Calculations on the Si-terminated (112) slab of tetragonal MoSi₂ with Hf substituted at one Si site 2.5 Å below the surface with r²SCAN+rVV10 on rescaled rev-vdW-DF2 geometries (remark: the same calculation in rev-vdW-DF2 missed its lab check on pure metals) yield a substitution energy of Hf for Si relative to bulk Hf and bulk Si of 0.90 eV and an energy change on moving the impurity to this site from an equivalent site 4.4 Å below the surface of -0.24 eV.